Crystal; Symmetry; System; Functional; Result
Li2Co2(SO4)3; I-4; element: Li; r2SCAN+U; "mean binding energy of the Li 5.35 eV per atom; mean voltage for removing all the Li 5.35 V; swelling with the Li, against the emptied crystal 1.9 %; energy above rivals with all the Li removed 88 meV per atom; mean voltage of taking out all its Li 5.35 V"
LiCoP2O7; P21; element: Li; r2SCAN+U; "mean binding energy of the Li 5.65 eV per atom; mean voltage for removing all the Li 5.65 V; swelling with the Li, against the emptied crystal 10.4 %; energy above rivals with all the Li removed 127 meV per atom; mean voltage of taking out all its Li 5.65 V"
Li2Mn(SO4)F2; P-1; element: Li; r2SCAN+U; "mean binding energy of the Li 4.96 eV per atom; mean voltage for removing all the Li 4.96 V; swelling with the Li, against the emptied crystal 16.2 %; energy above rivals with all the Li removed 141 meV per atom; specific energy as a cathode for Li 1310 Wh/kg"
LiCr(CO3)2; R-3; element: Li; DFT-r2SCAN; "mean binding energy of the Li 5.12 eV per atom; mean voltage for removing all the Li 5.12 V; swelling with the Li, against the emptied crystal -4.9 %; energy above rivals with all the Li removed 120 meV per atom; mean voltage of taking out all its Li 5.12 V"
Li2Mn2(SO4)3; Fmm2; element: Li; r2SCAN+U; "mean binding energy of the Li 4.80 eV per atom; mean voltage for removing all the Li 4.80 V; swelling with the Li, against the emptied crystal 6.7 %; mean voltage of taking out all its Li 4.80 V"
LiTiF4; I41/a; element: Li; r2SCAN+U; "mean binding energy of the Li 3.68 eV per atom; mean voltage for removing all the Li 3.68 V; swelling with the Li, against the emptied crystal 9.8 %; energy above rivals with all the Li removed 102 meV per atom"
LiCaNiF6; C2/c; element: Li; DFT-r2SCAN; "mean binding energy of the Li 5.60 eV per atom; mean voltage for removing all the Li 5.60 V; swelling with the Li, against the emptied crystal 2.0 %; energy above rivals with all the Li removed 7 meV per atom; mean voltage of taking out all its Li 5.60 V"
LiFe2O2(PO4); C222; element: Li; r2SCAN+U; "mean binding energy of the Li 4.86 eV per atom; mean voltage for removing all the Li 4.86 V; swelling with the Li, against the emptied crystal -14.5 %; energy above rivals with all the Li removed 146 meV per atom; energy above rivals once emptied of Li 146 meV per atom"